DFT results

K2SbO2(PO4) in Pnma; r²SCAN; ε(0): 8.0